Simulation summary

Q: What does r2SCAN with HSE06 band edges give for an AuGa$_{2}$/AlSb(001) Schottky contact (remark: this method failed a lab check: a barrier's change between two contacts on one III–V crystal; this method failed a lab check: a barrier's change between two nitrides or other such compounds on Si or Ge)?
A: The electron barrier is 1.12 eV and the hole barrier is 0.45 eV.

Task: estimate the r2SCAN with HSE06 band edges result for a Tl/CdTe(001) Schottky contact (remark: this method failed a lab check: a barrier's change between two contacts on one III–V crystal; this method failed a lab check: a barrier's change between two nitrides or other such compounds on Si or Ge).
Answer: electron barrier 0.16 eV and hole barrier 1.09 eV

Task: estimate the r2SCAN with HSE06 band edges result for a ScIr/InAs(100) Schottky contact (remark: this method failed its lab check).
Answer: electron barrier -0.63 eV and hole barrier 0.88 eV

Task: estimate the r2SCAN with hybrid band edges result for the a-Hf$_{0.9}$Sc$_{0.1}$O$_{1.95}$/AlGaAs$_{2}$ interface (remark: a learned potential made the glass; this method failed its lab check).
Answer: electron barrier 1.305 eV and hole barrier 3.021 eV

Q: What does r2SCAN with HSE06 band edges give for a V$_{5}$Si$_{3}$/InGaP$_{2}$(110) Schottky contact (remark: this method failed its lab check)?
A: The electron barrier is 0.73 eV and the hole barrier is 1.00 eV.

Task: estimate the r2SCAN+rVV10 with HSE06 band edges result for P63/mmc PtSn(10-10) on Fm-3m CaF2(111) (remark: this method failed a lab check: a barrier's change between two metals on one substrate).
Answer: electron barrier 3.58 eV and hole barrier 5.92 eV

Q: What does r2SCAN+rVV10 with HSE06 band edges give for 1L ZrS$_{2}$ on a Nb$_{2}$CS$_{2}$ electrode (remark: this method failed a lab check: a barrier's change between two contacts, against spectra)?
A: The electron barrier is 0.674 eV and the hole barrier is 1.312 eV.

Task: estimate the r2SCAN with HSE06 band edges result for an Au$_{3}$In/AlN(10-10) Schottky contact (remark: this method failed its lab check).
Answer: electron barrier 2.99 eV and hole barrier 2.61 eV

Task: estimate the r2SCAN+rVV10 with HSE06 band edges result for hexagonal ZrB$_{2}$(10-11) on top of tetragonal SrS$_{2}$(001) (remark: this method failed a lab check: a barrier's change between two metals on one substrate).
Answer: electron barrier 1.31 eV and hole barrier 1.06 eV

Task: estimate the r2SCAN meta-GGA result for ZrSi$_{2}$(010)/Si(001) interface with P substituted for Si (1.69×10¹⁴ atoms/cm²) (remark: an idealized interface; this method failed its lab check).
Answer: electron barrier 0.19 eV and hole barrier 0.59 eV

Task: estimate the r2SCAN with hybrid band edges result for the a-Ti$_{0.8}$La$_{0.2}$O$_{1.16}$N$_{0.5}$/4H-SiC interface (remark: a learned potential made the glass; this method failed a lab check: barrier for electrons).
Answer: electron barrier -0.564 eV

Q: What does r2SCAN+rVV10 with HSE06 band edges give for Fm-3m ScSb(100) on I-42d AgGaSe2(110) (remark: this method failed a lab check: a barrier's change between two metals on one substrate)?
A: The electron barrier is 0.20 eV and the hole barrier is 1.19 eV.

Q: What does r2SCAN+rVV10 with HSE06 band edges give for hexagonal Zr(0001) on top of rhombohedral NaBiO$_{3}$(0001) (remark: this method failed a lab check: a barrier's change between two metals on one substrate)?
A: The electron barrier is -0.79 eV and the hole barrier is 3.42 eV.

Q: What does r2SCAN+rVV10 with HSE06 band edges give for hexagonal Hf$_{3}$Al$_{3}$C$_{5}$(0001) on top of hexagonal SrIn$_{2}$P$_{2}$(0001) (remark: this method failed a lab check: a barrier's change between two metals on one substrate)?
A: The electron barrier is 0.89 eV and the hole barrier is 0.11 eV.

Task: estimate the r2SCAN with HSE06 band edges result for an Y$_{5}$Ge$_{3}$/4H-SiC(000-1) Schottky contact (remark: this method failed its lab check).
Answer: electron barrier 2.32 eV and hole barrier 0.81 eV

Task: estimate the r2SCAN+rVV10 with HSE06 band edges result for TiN(001) bonded to KBr(110).
Answer: electron barrier 1.36 eV

Q: What does r2SCAN with HSE06 band edges give for V2Ga5 on SiGe(001) (remark: this method failed its lab check)?
A: The electron barrier is 0.76 eV and the hole barrier is 0.27 eV.

Task: estimate the r2SCAN with HSE06 band edges result for a ZrOs/diamond(100) Schottky contact (remark: this method failed its lab check).
Answer: electron barrier 4.50 eV and hole barrier 0.80 eV

Q: What does r2SCAN with HSE06 band edges give for SrSi on Si(111), with segregated F (remark: this method failed its lab check)?
A: The electron barrier is 0.68 eV and the hole barrier is 0.44 eV.

Task: estimate the r2SCAN+rVV10 with HSE06 band edges result for 1L phosphorene on a VS$_{2}$ electrode (remark: this method failed a lab check: a barrier's change between two contacts, against spectra).
Answer: electron barrier 1.29 eV and hole barrier 0.227 eV

Task: estimate the r2SCAN with HSE06 band edges result for a Mo$_{3}$Si/Si(100) Schottky contact, with interfacial In (remark: this method failed its lab check).
Answer: electron barrier 0.52 eV and hole barrier 0.60 eV

Task: estimate the r2SCAN with hybrid band edges result for the a-Al$_{0.7}$Er$_{0.3}$O$_{1.5}$/GaAs interface (remark: a learned potential made the glass; this method failed its lab check; 4f levels left out).
Answer: electron barrier 2.06 eV and hole barrier 3.333 eV

Q: What does r2SCAN+rVV10 with HSE06 band edges give for Ir(111) bonded to anatase-type TiO$_{2}$(001)?
A: The electron barrier is 0.70 eV.

Q: What does r2SCAN+rVV10 with HSE06 band edges give for hexagonal Ti$_{3}$Se$_{4}$(10-10) on top of tetragonal InGaAs$_{2}$(100) [zincblende (110)] (remark: this method failed a lab check: a barrier's change between two metals on one substrate)?
A: The electron barrier is 0.28 eV and the hole barrier is 0.28 eV.